Calculated properties

r2SCAN predicts that an O atom (bonded to 3 In and 1 Zn; 3.17 Å from the defect) at interstitial H (charge -1; as a hydroxyl; nearest metals Zn at 2.2 Å, Ga at 2.2 Å, Ga at 2.6 Å, Zn at 2.8 Å and In at 3.1 Å) in a-InGaZnO$_4$ (remark: not checked against measurements; a learned potential made the glass; metals trap two of the electrons, and in HSE06 such forms are almost never as stable as charge +1; includes a lasting rearrangement of the glass; without the cell's charged background, about 0.2 eV higher per unit of positive charge; with the core hole its sign may differ) has an initial-state O 1s binding-energy shift (relative to its element's mean in the defect-free film) of 0.48 eV and an initial-state O 1s binding-energy shift (relative to the same atom without the defect) of 0.21 eV.